DFT results

r2SCAN meta-GGA run on Ga3AlP2Bi2 [Amm2] finished: lowest zone-center optical phonon frequency (negative if imaginary) = 32.99 cm-1, directionally averaged lattice thermal conductivity κL at 300 K = 13.03 W/m-K, Tr(κL)/3 at 300 K with zero isotopic mass variance = 13.13 W/m-K
MACE-MPA-0 (machine-learned potential) run on Ba2Au4ZnGaIn2 [C222], biaxial ε∥ = +1%, (001) plane finished: lowest zone-center optical phonon frequency (negative if imaginary) = 24.46 cm-1
DFT-LDA run on Cs2Te5 [C2/m] finished: lowest zone-center optical phonon frequency (negative if imaginary) = 44.70 cm-1
r2SCAN meta-GGA run on Sr2SeH2 [I4/mmm] finished: lowest zone-center optical phonon frequency (negative if imaginary) = 98.97 cm-1, relative permittivity εr (electronic contribution, averaged over directions) = 4.556, isotropically averaged refractive index n(λ → ∞) = 2.134, refractive index difference ne − no = 0.002